{"compound": "glassy InGaZnO4", "system": "O atom (bonded to 1 In and 2 Ga; 3.95 Å from the defect) at an O vacancy (charge +2; the missing O was bonded to 2 In, 1 Ga and 1 Zn; nearest metals Ga at 2.2 Å, Zn at 2.4 Å, In at 2.4 Å, In at 3.0 Å and Zn at 3.4 Å)", "method": "r²SCAN", "remark": "not checked against measurements; a learned potential made the glass; without the cell's charged background, about 0.2 eV higher per unit of positive charge; with the core hole its sign may differ", "initial-state contribution to the O 1s binding energy shift from the average over O atoms in the defect-free film [eV]": -0.09, "O 1s binding energy shift in the initial-state approximation, relative to the same atom without the defect [eV]": -0.02}
{"compound": "AlMe2Cl adsorbed on β-Si3N4(10-10) with 4.5 NH2 and 4.5 NH per nm²", "system": "molecularly adsorbed at 0.76 per nm²", "method": "RPA+rSE@PBEsol//r2SCAN+rVV10", "remark": "not checked against measurements; counts from the monomer, though the vapour can be largely dimers", "E_ad (negative values indicate attraction to the surface) [eV]": -1.88}
{"compound": "LiNbO3", "space_group": "R3c", "system": "LiNbO3-type structure, in shear on (01-12) along [0-111], other stresses relaxed", "method": "RPBE", "true stress in shear at 1.4% strain [GPa]": 0.89, "true stress in shear at 3.5% strain [GPa]": 2.20, "true stress in shear at 7% strain [GPa]": 4.17, "true stress in shear at 8.8% strain [GPa]": 4.95, "true stress in shear at 10.5% strain [GPa]": 5.34, "true stress in shear at 10.9% strain [GPa]": 5.27}
{"compound": "amorphous SiO2 film surface with an areal OH density of 4.1/nm²", "system": "MoO2Cl2 adsorbed on a full inhibitor layer of ethanol (bound by EtOH + OH* → C2H5O* + H2O; 3.4 per nm²), less one molecule per cell,, lateral cell area: 1.45 nm²", "method": "transition-state theory on rev-vdW-DF2//r2SCAN+rVV10", "remark": "not checked against measurements; one patch of a glass that a learned potential made; the slab has a lower form; with estimated vibrations", "log10[k_des,mol (s⁻¹)] at 250 °C": 12.1}
{"compound": "isolated neutral Y–Nb diatomic system", "system": "lowest state identified, spin-unrestricted SCF", "method": "scalar-relativistic r2SCAN", "remark": "spin-contaminated, so the true ground state's may differ", "net number of unpaired electrons at 0.3 Å": 0.00, "net number of unpaired electrons at 1.3 Å": 0.00, "net number of unpaired electrons at 1.4 Å": 0.00, "net number of unpaired electrons at 1.5 Å": 0.00, "net number of unpaired electrons at 1.6 Å": 0.00, "net number of unpaired electrons at 1.8 Å": 0.00}
{"compound": "sinoite (N2OSi2)", "system": "hydrogen-hydrogen pair (H_i–H_i), charge 0, Cs symmetry, atom: one of the defect's two H, with 1 H as neighbours", "method": "r²SCAN", "on-site force constant along the stiffest axis (all other atoms fixed) [eV/Å²]": 37.9, "on-site force constant along the intermediate principal axis (all other atoms fixed) [eV/Å²]": 0.85, "on-site force constant along the softest direction (all other atoms fixed) [eV/Å²]": 0.82, "decrease in harmonic zero-point energy on replacing hydrogen with deuterium [meV]": 59}
{"compound": "substitutional Sn at a lattice site 2.3 Å below the stepped Ru(10-15) surface", "method": "rev-vdW-DF2", "remark": "this method missed its lab check on pure metals", "E_f(Sn_Ru) with μ_Sn from solid α-Sn and μ_Ru from solid Ru [eV]": 0.59, "E_seg (vs. equivalent site 3.9 Å deep, negative when this site is preferred) [eV]": -0.08}
{"compound": "am-HfO2 with a surface OH concentration of 6.7 per nm²", "system": "surface Hf atom (bonded to 6 O, and to I of the adsorbate; 3.1 Å below the adsorbate-free surface's top heavy atom) beside intact adsorbed HfI4, surface coverage 0.84 nm⁻²", "method": "r2SCAN ΔSCF on r2SCAN+rVV10 geometries", "remark": "its lab check passed, but had no case like this; one small patch, and a learned potential made the glass; less sure for a transition metal in a compound", "hafnium 4f7/2 core-electron binding energy shift (ΔCEBE) from the same level in the substrate [eV]": 0.40, "initial-state Hf 4f7/2 chemical shift referenced to the substrate signal [eV]": 0.45, "final-state term of ΔE_B(Hf 4f7/2) relative to the substrate peak [eV]": -0.05}
{"compound": "clean Rh(111) surface", "system": "S atom (bonded to 2 H, and to 2 Rh of the surface) of intact adsorbed H2S, surface coverage 1.01 nm⁻²", "method": "r2SCAN ΔSCF on r2SCAN+rVV10 geometries", "remark": "not checked against measurements; at best metastable, as a reacted form is lower", "ΔE_B(S 2p3/2) relative to S bound to 2 H in H2S(g), with the adsorbate-free work function φ added to the Fermi-referenced E_B [eV]": -0.84, "S 2p3/2 binding-energy shift excluding final-state relaxation, with the pre-adsorption surface work function added (reference: S bonded to 2 H in gas-phase H2S) [eV]": 3.12, "final-state (FS) term of the S 2p3/2 CLS (ref. S bound to 2 H in H2S gas, adsorbate-free surface WF added) [eV]": -3.96}
{"compound": "P in place of one Mo atom 0.7 Å below the stepped Mo(321) surface", "method": "RPBE on rescaled rev-vdW-DF2 geometries", "remark": "the same calculation in rev-vdW-DF2 missed its lab check on pure metals", "formation energy of substitutional P at the Mo site relative to PH3(g) − 3/2 H2(g) and Mo(s) [eV]": -1.42, "E_seg (vs. equivalent site 4.0 Å deep, negative when this site is preferred) [eV]": -1.82}
{"compound": "Br2* → 2 Br* on the Al-terminated (110) surface of Al3Ti", "method": "rev-vdW-DF2", "remark": "this method missed its lab check; no saddle, as the path falls straight to the products; a reactant or product has no intact minimum", "apparent activation energy along the proposed path, relative to the reactant in the gas phase [eV]": -1.79}
{"compound": "a 2-atom Pt cluster on Si(111), with one H on each top Si atom", "system": "lowest form found, including any reaction with the surface", "method": "rev-vdW-DF2", "remark": "the same calculation in r2SCAN+rVV10 missed its lab check; it reacts with the surface, and a lower structure may well be missing", "binding energy per atom relative to isolated adatoms (positive = bound) [eV]": 0.29, "formation energy per atom relative to the bulk metal [eV]": 1.13}
{"compound": "monoclinic HfO4Zr", "space_group": "P21", "system": "hafnium-site carbon, ordered compound, μ_i set to the pure elements", "method": "HSE", "remark": "a hybrid suits this metal reservoir poorly; not checked against measurements", "defect formation energy at the valence band maximum (q = -2) [eV]": 17.52, "defect formation energy at the valence band maximum (q = -4) [eV]": 27.37}
{"compound": "SiOCN glass (H atomic fraction 11%, model stoichiometry Si40O40N18C10H14)", "system": "one H2 molecule, bottleneck in one cell, ring of 8 Si + 2 C + 1 N + 5 O, center 2.1 Å from the closest atom of the pristine glass, closest contact d(H–O) = 2.16 Å", "method": "PBE0-D3(BJ) on r2SCAN+rVV10 geometries", "remark": "not checked against measurements; the glass is a bond-switching model", "gas permeation barrier, taken as the maximum insertion energy along the easiest path through the glass with respect to the free gas [eV]": 0.27, "diffusion energy barrier ΔE_diff (top of the easiest pathway through the glass, with the lowest-energy site as zero) [eV]": 0.43}
{"compound": "clean NiSi(010) (Pnma setting, b the shortest axis)", "system": "N atom (in C6H18N3Si; bonded to 2 C and Si; N-C 1.45 Å, N-Si 1.72 Å) of reacted SiH(NMe2)3 (split into C6H18N3Si (on Si) and H (on Ni)), surface coverage 0.89 nm⁻²", "method": "r2SCAN on r2SCAN+rVV10 geometries", "remark": "the thin slab distorts; the surface is metastable, as it has a lower form; other products may be lower; the hole is probably overscreened in this small cell", "final-state partial charge on N from Bader analysis, including the charge of the core hole [e]": -1.32, "Bader electron gain ΔN of the adsorbate in response to core ionization (overestimates the transferred charge)": 0.63}
{"compound": "F2/Ge(100)-p(2×2), clean surface with buckled dimers", "system": "coverage 0.78 per nm², reacted: split into 2 × F (on Ge), 1 F-F bond opened", "method": "r2SCAN+rVV10", "min. d(F–Ge), adsorbate F to surface Ge [Å]": 1.75}
{"compound": "O_i in a TaN(001)/a-SiO2/TaN(001) stack with 4.0 extra O atoms/nm²", "system": "within the electrode, d = 3.3 Å from interface 1, 8.0×10¹³ cm^-2", "method": "LAK", "remark": "one site in one model; not checked against measurements", "E_form (E_F = electrode Fermi level, μ referenced to molecular O2) [eV]": -2.16}
{"compound": "rhombohedral ClHSc", "space_group": "R-3m", "system": "r²SCAN geometry", "method": "HSE", "remark": "without dispersion, so weakly bound layers or chains may lie too far apart", "v_F (Fermi-surface average) [×10⁵ m/s]": 2.82}